Computed values

| crystal | symmetry | case | method | remark | result |
|---|---|---|---|---|---|
| CrO2F2 | P2_1/c | vanadium-on-Cr substitution, 1 in 8 | r²SCAN+rVV10 | - | net μ_spin per cell 1 μB; largest local magnetic moment (spin contribution) 0.619 μB |
| Fe4CoAl2 | R-3m | (0001) surface, 5.8 Å film | DFT (r2SCAN) | - | mean density of states in a window of roughly ±0.2 eV centred on E_F 0.825 states/eV per atom; spin polarisation in the vicinity of the Fermi level -54.98 %; largest local magnetic moment (spin contribution) 2.906 μB |
| RuPt2(0 0 1) | I4/mmm | 11.7 Å film | hybrid DFT (HSE06) | - | electron work function 5.42 eV |
| MgZnS2(1 1 0) | I-42d | 7.8 Å film | hybrid DFT (HSE06) | - | calculated minimum vertical band gap 4.019 eV |
| La2Ta2O5Se2 | I4/mmm | - | DFT (PBEsol) | - | elastic constant C33 166.1 GPa; elastic constant C44 37.03 GPa; Poisson's ratio from the Hill-averaged bulk and shear moduli 0.291; v_L (polycrystal) 5.174 km s⁻¹; S-wave velocity of the polycrystalline material 2.809 km s⁻¹; Debye temperature (elastic) 360.9 K |
| Hf2ZrGeO8 | I-42m | neutral vacant O site (3-fold site), 24-atom cell, from the pure elements | SevenNet-l3i5+D3(BJ) (machine-learned potential) | - | formation energy 6.43 eV |
| Ag3In | P63/mmc | (0001) surface, 9.5 Å film | r²SCAN+D3(BJ)+SOC | - | electron work function 4.44 eV |
| CdSn6ZnO8 | Pm | neutral Sn vacancy (site 2 of 6), 32-atom cell | rVV10 | - | mean density of states in a window of roughly ±0.4 eV centred on E_F 0.145 states/eV per atom |
| Ge7Si | P21/m | Al substituting for Si, 1 in 4 | hybrid DFT (HSE06) | - | calculated largest energy gap near the Fermi level 0.406 eV; calculated occupied-unoccupied gap 0.000 eV |
| NbW3Mo(0 1 0) | Fmm2 | 9.0 Å film | r²SCAN+SOC | - | mean density of states in a window of roughly ±0.2 eV centred on E_F 0.741 states/eV per atom |
| CsCl-type VRu | - | Cu-on-vanadium substitution, 1 in 16 | DFT (r2SCAN) | - | length of lattice vector a 2.983 Å; average distance from the dopant site to its 8 nearest neighbors 2.627 Å; relative change in volume per atom -0.332 % |
| Ba2TeH2 | I4/mmm | - | hybrid DFT (HSE06) | - | length of lattice vector a 4.385 Å; lattice parameter c 13.93 Å; calculated density 5.011 g/cc; average distance from each atom to its closest neighbor 2.865 Å; mean Te–neighbor distance (20 nearest neighbors) 3.994 Å |
| Sr2PtAl | R3m | - | hybrid DFT (HSE06) | - | mean density of states in a window of roughly ±0.4 eV centred on E_F 0.671 states/eV per atom |
| BaAsP2 | P-1 | - | DFT (PBEsol) | doubtful: the gap is so narrow that the bands may be inverted | m_e* 0.41 m_e |
| Ti4PtZn(1 1 0) | P4/mmm | 8.8 Å film | DFT (PBEsol) | - | mean density of states in a window of roughly ±0.2 eV centred on E_F 1.240 states/eV per atom |
| Rh2Al5 | P6_3/mmc | Ti-on-Rh substitution (12-fold site), 1 in 8 | DFT (LDA) | - | mean density of states in a window of roughly ±0.4 eV centred on E_F 0.340 states/eV per atom |
| HfTa2MoC3 | Cm | - | DFT (PBEsol) | - | mean density of states in a window of roughly ±0.4 eV centred on E_F 0.316 states/eV per atom |
| CaMgPd2Si2 | P-3m1 | Pt-on-Pd substitution, 1 in 18 | hybrid DFT (HSE06) | - | mean density of states in a window of roughly ±0.4 eV centred on E_F 0.333 states/eV per atom |
| BiTaO4 | P-1 | Hf-on-Bi substitution (site 2 of 2), 1 in 4 | r²SCAN-L | - | net μ_spin per cell 1 μB; largest local magnetic moment (spin contribution) 0.281 μB |
| Ta3VN4 | P-6m2 | (11-20) surface, 5.8 Å film | SevenNet-0+D3(BJ) (machine-learned potential) | - | surface energy 2.69 J m⁻² |
| HfZr2 | P6/mmm | - | DFT (PBEsol) | - | mean density of states in a window of roughly ±0.4 eV centred on E_F 0.898 states/eV per atom |
| TiTa5W6 | C2/m | neutral vacant Ta site (site 2 of 3), 24-atom cell, from the pure elements | DFT (PBEsol) | - | formation energy 4.89 eV |
| In5AlN5As | P1 | neutral vacant In site (site 1 of 5), 24-atom cell | DFT (r2SCAN) | doubtful: a missing or small moment may come from starting with too little spin, or none | mean density of states in a window of roughly ±0.4 eV centred on E_F 0.228 states/eV per atom |
| V2RhC | P6_3/mmc | - | DFT (PBEsol) | - | volume per atom 11.2 Å³/atom |
| Ca3Au2Zn2Sb4 | P-3m1 | neutral vacant Ca site (12-fold site), 44-atom cell | r²SCAN-L | - | mean density of states in a window of roughly ±0.4 eV centred on E_F 0.160 states/eV per atom |
| KSnFBr2 | P2_1/m | neutral vacant Br site (5-fold site), 30-atom cell | DFT (r2SCAN) | - | net μ_spin per cell 1 μB; largest local magnetic moment (spin contribution) 0.085 μB |
| CoPd5 | Cmmm | - | MEAM (force field) | without LO-TO splitting | top zone-centre optical mode 247 cm-1 |
| Hf2ZrN4 | Cmcm | neutral vacant N site (next to 3 Hf and 2 Zr), 42-atom cell, from the pure elements | SCAN+rVV10 | doubtful: it includes the strain energy of another functional's geometry | formation energy 3.38 eV |
| La4Ni3Sb8 | P-4m2 | neutral vacant La site (13-fold site), 30-atom cell, from the pure elements | SevenNet-l3i5 (machine-learned potential) | - | formation energy 4.06 eV |
| InGa2AlO6(11-20) | R-3 | 10.3 Å film | DFT (r2SCAN) | - | calculated minimum vertical band gap 2.783 eV |
| FeCd6 | Cmcm | - | PBEsol+DMFT | - | largest paramagnetic-state d-shell local moment at long times 1.912 μB; largest instantaneous d-shell moment m_inst 2.279 μB; quasiparticle mass enhancement 1/Z 4.707 |
| HgZnCd3STe4 | P1 | - | Stillinger-Weber (force field) | - | volume per atom 30.7 Å³/atom |